Computed values

[r2SCAN+U] delafossite CuFeO2 (R-3m): D_calc = 5.48 g/cc, energy relative to competing phases = 7 meV atom⁻¹; vs expt.: density = 5.52 g/cm³ (delafossite, calculated from cell of artificial material, X-ray density)
[DFT-r2SCAN] FeScGaAlN4 (P3m1): cell volume per atom = 11.2 Å^3/atom
[DFT-r2SCAN] sodium nickel cobalt oxide (Na2NiCoO4) (P2/c), (10-1)-oriented surface: E_surf = 0.82 J m-2
[DFT-r2SCAN] tin silicide (Sn2Si) (P6_3/mcm): theoretical band gap = 0.28 eV